InSbSe2Te (R3m) | PBE+D3(BJ) | bulk modulus B 37 GPa